DFT results

1. La/Ge(110) metal-semiconductor junction: r2SCAN meta-GGA interface energy -4.13 J/m²